Compound  System  Theory  Net spin moment of the cell [μB]  Largest spin moment on one atom [μB]
pyrite-type SiN2  point defect Ru_Si, 6.25% Ru doping  DFT (PBEsol)  1.998  1.069